Formula; Symmetry; Theory; Formation energy per atom [eV atom⁻¹]
LaNiAsN; P4/nmm; r2SCAN; -1.02